First-principles data

We ran r2SCAN+rVV10 on the reaction O-SiMe2(NMe2)* + H → O-SiMe(NMe2)(CH2)* + H2 (hydrogen abstraction by a radical; following O-H* + SiMe2(NMe2)2 → O-SiMe2(NMe2)* + HNMe2; the grafted Si is bonded to one O of the surface) on α-cristobalite SiO2(101) surface with a single-silanol density of 4.9 nm⁻² (1.63 nm² surface cell) and found that its zero-point energy correction to the activation energy from the adsorbed state is -0.09 eV, its zero-point energy correction to the transition-state energy relative to the separated reactants is -0.06 eV, its ΔZPE_ads before reaction is 0.03 eV and its zero-point energy correction to the reaction energy from the separated reactants to the separated products is -0.09 eV. We ran r2SCAN+rVV10 on the reaction GeH2* → GeH* + H* (decomposition of an adsorbed fragment; the group's H moves to a surface Si atom that is two bonds from its site) bridging the two atoms of one dimer (Si and Si) on Si(001)-(2×1) with no spectator adsorbates around the reaction site (2.36 nm² surface cell) and found that its zero-point vibrational energy correction to the barrier height is -0.10 eV.